Simulation summary

Q: What does r²SCAN+rVV10 give for the reaction O-H* + HfCl4 → O-HfCl3* + HCl at a full inhibitor layer of butanethiol (bound by BuSH + OH* → C4H9S* + H2O; 3.1 per nm²) on amorphous Ta2O5 with 4.7 OH per nm² (1.27 nm² cell) (remark: an unconfirmed saddle; one patch of a glass that a learned potential made; the slab has a lower form)?
A: The reacting H-Cl distance at the transition state is 1.40 Å, the reacting Hf-O distance at the transition state is 2.09 Å, the reacting O-H distance at the transition state is 1.46 Å and the reacting Hf-Cl distance at the transition state is 2.77 Å.

Task: estimate the harmonic transition-state theory on optB88-vdW//rev-vdW-DF2 result for the reaction Al(hfac)* → Al* + hfac* on Ir(111) (hfac: hexafluoroacetylacetonate) (remark: the same calculation in rev-vdW-DF2 missed its lab check on barriers).
Answer: log10 of the forward rate constant in s⁻¹ (200 °C) -4.1, log10 of the forward rate constant in s⁻¹ (300 °C) -1.2, log10 of the forward rate constant in s⁻¹ (400 °C) 0.9 and log10 of the backward rate constant in s⁻¹ (300 °C, per site at unit coverages) 11.0

Q: What does B2GP-PLYP-D3(BJ)//ωB97X-D3(BJ) give for the gas-phase dissociative electron attachment e⁻ + Se(OH)(OMe) → Se(OH) + OCH3⁻ (remark: not checked against measurements)?
A: The thermochemical threshold energy at 0 K is 0.91 eV.

Q: What does r²SCAN give for a vanadium interstitial in VSi2 [P6_222, no. 180] (remark: not checked against measurements; a lower path may exist)?
A: The migration volume (in the basal plane) is 0.3 Å³, the Vineyard attempt frequency (in the basal plane) is 14 THz and the magnitude of the saddle's imaginary frequency (in the basal plane) is 5.7 THz.

Q: What does PBEsol give for an interstitial Be atom in β-Si3N4 [P6_3/m, no. 176] (ground-state configuration along the migration path) (remark: a rival form or path lies close; not checked against measurements)?
A: The relaxation volume (charge +2, Fermi level at the valence band top) is 4.7 Å³ and the relaxation volume (charge +2, Fermi level at the conduction band bottom) is 9.0 Å³.

Task: estimate the r²SCAN+rVV10 result for bare HfO2(001) (monoclinic, rearranged, 0.9 O replaced per nm², 2 F added per O removed) (1.05 nm² surface cell) (remark: a rebuilt layer, which a real surface needn't reach).
Answer: mean Bader charge before the modification (surface Hf bonded to 1 F of the added atoms) 2.66 e, mean Bader charge after the modification (surface Hf bonded to 1 F of the added atoms) 2.70 e, mean length of the intact back bonds to O before the modification (surface Hf bonded to 1 F of the added atoms) 2.108 Å and mean length of the intact back bonds to O after the modification (surface Hf bonded to 1 F of the added atoms) 2.117 Å

Task: estimate the rev-vdW-DF2 result for the bond scission of adsorbed CH2CO that gives CH2C* and O* on ruthenium (10-15) (remark: not checked against measurements).
Answer: reaction energy (each species adsorbed separately) -1.12 eV

Q: What does rev-vdW-DF2 give for the reaction chain-C6* → CCCCC* + C* on Al/Sc-terminated Al3Sc(111) (chain-C6: a chain of bare carbon atoms) (remark: not checked against measurements; an adsorbed atom has sunk below the surface)?
A: The reaction energy (each species adsorbed separately) is -0.41 eV.

Q: What does r²SCAN+rVV10+SOC give for Ti substituting for Hf in free-standing monolayer 1T-HfS2 (remark: such values missed their lab check)?
A: The transition level above valence band (+2/0) is -0.63 eV, the transition level below conduction band (+2/0) is 2.19 eV, the transition level relative to the vacuum level (+2/0) is -7.27 eV, the transition level above valence band (0/-1) is 1.45 eV, the transition level below conduction band (0/-1) is 0.11 eV and the transition level relative to the vacuum level (0/-1) is -5.19 eV.

Q: What does HISS + transition-state theory with r²SCAN prefactors give for interstitial hydrogen in amorphous indium gallium zinc oxide (In:Ga:Zn = 5:1:3) (averaged over samples) (remark: a learned potential made the glass; the activation energy is too high, to judge by measurements)?
A: The log10 of the defect's diffusivity in cm²/s (at 100 °C, Fermi level at the conduction band minimum, with trapping at charge -1) is -21.2, the log10 of the defect's diffusivity in cm²/s (at 200 °C, Fermi level at the conduction band minimum, with trapping at charge -1) is -16.8, the log10 of the defect's diffusivity in cm²/s (at 300 °C, Fermi level at the conduction band minimum, with trapping at charge -1) is -14.0 and the log10 of the defect's diffusivity in cm²/s (at 400 °C, Fermi level at the conduction band minimum, with trapping at charge -1) is -12.1.

Q: What does LDA on rescaled PBEsol geometries give for the Al-ended (100) surface of RuAl [Pm-3m] (unreconstructed) (remark: not checked against measurements)?
A: The surface energy (chemical potentials midway between the pure elements' limits) is 1.40 J/m2.

Q: What does LAK on r²SCAN geometries give for a Ga atom (bonded to 5 O; 3.27 Å from the defect) at interstitial H (charge -1; as H on metal; nearest metals Zn at 1.7 Å, Zn at 1.7 Å, In at 2.6 Å, Ga at 3.3 Å and Zn at 3.3 Å) in InGaZnO4 (amorphous) (remark: such values missed their lab check; a learned potential made the glass; usually not the lowest form at this charge)?
A: The quadrupole coupling C_Q of ⁷¹Ga is 13.6 MHz.

Q: What does ωB97M-V//r²SCAN+rVV10 give for tetrakis(tert-butoxo)hafnium adsorbed on amorphous Al2O3 with 7.2 OH per nm² (2.22 nm² cell) (remark: not checked against measurements; includes a surface proton's move; one patch of a glass that a learned potential made; the slab has a lower form)?
A: The molecular adsorption energy (negative if bound) is -2.41 eV.

Task: estimate the optB88-vdW//r²SCAN+rVV10 result for an inhibitor layer of trichloro(propyl)silane (bound by Si(nPr)Cl3 → SiC3H7Cl2* + Cl*) on clean TiN (100) facet (1.78 nm² supercell) (remark: r2SCAN+rVV10 missed its lab check on layers' densities and losses; its electronic state is in doubt).
Answer: saturation coverage (until sites run out or further molecules gain over 0.6 eV less than the first) 1.7 molecules per nm²

Q: What does CCSD(T)//PBE0-D3(BJ) give for the gas-phase reaction SiMe(OMe)3 + HF → SiMeF(OMe)2 + MeOH (remark: not checked against measurements)?
A: The reaction enthalpy at 298 K is -41.0 kJ/mol.

Q: What does r²SCAN-D4/SMD//B3LYP-D4 give for the aqueous cleavage of the As-O bond of As(OH)2-OAs(OH)2 (a cluster model of the native oxide of a III-V compound of As) by acid hydrolysis with H3O⁺ (associative pathway, 3 additional explicit waters, etchant concentration 1 mol/L) (remark: this method missed its lab check; probably too high, as the hydronium must stay beside the bond)?
A: The Gibbs energy barrier at 25 °C (largest rise from the reactants or any minimum reached first) is 58.7 kJ/mol and the log10 of the Eyring rate per bond in s⁻¹ (25 °C, 1 mol/L of etchant) is 2.5.